Computed values

## vapor-phase ligand metathesis of ZnCl2 with SiH(CH3)3 giving ZnHCl and SiCl(CH3)3
PW6B95-D3(BJ)//ωB97X-D3(BJ) results
remark: not checked against measurements
reaction enthalpy at 298 K: -2.3 kJ/mol

## homogeneous gas-phase protolytic reaction between Hf(CH3O)3F and CH3OH producing Hf(CH3O)4 and HF
PW6B95-D3(BJ)//ωB97X-D3(BJ) results
remark: the same calculation in ωB97M-V missed its lab check on transition metals' reaction enthalpies
reaction enthalpy at 298 K: 47.4 kJ/mol

## the gas-phase ligand exchange SiCl(CH3)3 + GeH4 → SiHCl(CH3)2 + GeH3CH3
r2SCAN-D4//ωB97X-D3(BJ) results
remark: not checked against measurements
reaction enthalpy at 298 K: 26.6 kJ/mol

## vapor-phase ligand metathesis of SiH2(OCH3)2 with BH3 giving SiH3OCH3 and BH2OCH3
CCSD(T)//ωB97X-D3(BJ) results
remark: not checked against measurements
reaction enthalpy at 298 K: -39.4 kJ/mol